Ag$_{2}$ZnSiSSe$_{3}$ in Cm, -2.4% (100) biaxial strain, out-of-plane dimension fixed / DFT-r2SCAN / lowest optical phonon at the zone centre (negative if imaginary) 35.03 cm⁻¹
CsBiTe$_{2}$ in R3m / DFT-r2SCAN / lowest optical phonon at the zone centre (negative if imaginary) 41.72 cm⁻¹ / mean lattice thermal conductivity at 300 K 1.008 W/(m K) / lattice thermal conductivity across the c axis at 300 K 1.103 W/(m K) / lattice thermal conductivity along the c axis at 300 K 0.819 W/(m K) / mean lattice thermal conductivity at 300 K with a single isotope of each element 1.010 W/(m K)
MoCu$_{4}$ in R$\bar{3}$m / EAM (force field) / lowest optical phonon at the zone centre (negative if imaginary) 37.15 cm⁻¹
Y$_{3}$AuCu$_{2}$ in P4/mmm / DFT-PBEsol / lowest optical phonon at the zone centre (negative if imaginary) 58.92 cm⁻¹ / resistivity from phonons at 300 K (in the basal plane) 22.65 μΩ cm / resistivity from phonons at 300 K (along c) 28.80 μΩ cm / electron-phonon coupling constant λ 0.444 / electrons' mean free path at 300 K 5.485 nm